{"compound": "polar orthorhombic Hf0.5Zr0.5O2 (space group Pca2_1) with 6.25% of the cations replaced by Ca and 12.5% by Nb", "system": "stress-free, one quasi-random Hf13Zr13Nb4Ca2O64 cell, uniform polarization reversal through the tetragonal structure", "method": "DFT-PBEsol", "remark": "not checked against measurements; the tetragonal structure is no minimum here, so the path may pass by others", "ferroelectric switching barrier [meV per formula unit]": 45.7, "relative energy of the reversed state (initial state = 0, dopants not redistributed) [meV per formula unit]": -15.5, "half of the polarisation reversal 2P_s along the c-axis [μC/cm²]": 54.0}